First-principles data

compound	symmetry	theory	crystallographic density D_x [g/cm^3]	electronic DOS g(E_F) [per eV per atom]
LiMg2Ir	Fm-3m, No. 225	LDA	6.82	0.32